| compound | space group | method | result |
|---|---|---|---|
| NaTi2Ta4Bi2 | I4/mmm | r2SCAN | ρ 11.21 g/cc; E_hull (compound itself excluded from the hull) 38 meV per atom; cohesive energy per atom 5.36 eV per atom; DOS at EF 0.81 per eV per atom |
| (31-1)-oriented Y2Hf2N3 surface | C2/m | r2SCAN | E_vac − EF 3.03 eV |